Calculated properties

Formula  Space group  Functional  Computed direct band gap [eV]
wolframite-type ScTaO4  P2/c  GW (G₀W₀@HSE06)  6.487